First-principles data

Within HSE06, a substitutional Ni impurity at the Rh site (Ni_{Rh}) in Ba3 Ca1 O9 Rh2 in #164 (1 in 4) (remark: doubtful: the cell isn't fully relaxed) is found to have an electronic DOS in a window of about ±0.4 eV centered on the Fermi energy of 0.102 states/eV per atom, a spin polarization near the Fermi level of -99.98 %, a total spin moment per cell of 7 μB and a maximum spin magnetic moment on a single atom of 1.401 μB.
A neutral B vacancy defect (Vac_{B}) in B2 In1 O6 Sr1 in #148 (40-atom cell) was studied in PBEsol, where its electronic DOS in a window of about ±0.4 eV centered on the Fermi energy equals 0.395 states/eV per atom.
Sc1 Zr8 in #139 was studied in r2SCAN, where its length of lattice vector a equals 9.684 Å, its c equals 4.489 Å, its crystallographic density D_x equals 6.111 g cm⁻³, its average nearest-neighbor distance ⟨d_NN⟩ equals 3.194 Å and its shortest nearest-neighbor distance equals 3.191 Å.
Within PBEsol+D3(BJ), Al2 As3 Ga1(10-10) surface in #186 (10.4 Å film) (remark: doubtful: it includes the strain energy of another functional's geometry) is found to have a specific surface energy of 0.97 J m-2.
fluorite-type AuAl2 was studied in vdW-DF-C09, where its electronic DOS in a window of about ±0.4 eV centered on the Fermi energy equals 0.292 states/eV per atom.
Within r2SCAN, Ac3 I1 O4 in #123 is found to have a length of lattice vector a of 4.275 Å and a c of 10.17 Å.
Cl1 H2 La1 in #166 was studied in PET-OMat-S+D3(BJ) (machine-learned potential), where its bulk modulus B equals 36 GPa.
A substitutional Pb impurity at the Zn site (Pb_{Zn}) in kesterite-type Cu2ZnGeS4 (1 in 5) was studied in PBEsol, where its calculated maximum bandgap in the neighbourhood of the Fermi energy equals 0.650 eV and its calculated energy of the lowest unoccupied state relative to the highest occupied state equals 0.650 eV. As measured, undoped Cu2ZnGeS4 (kesterite, I-4) has a band gap of 1.85 eV (direct).